Calculated properties

The (112̄0) facet of trigonal PtCu₂ (P3̄m1, trigonal) (8.0 Å film) was studied in r2SCAN+SOC (remark: doubtful: it includes the strain energy of another functional's geometry), where its γ_surf equals 1.97 J/m^2.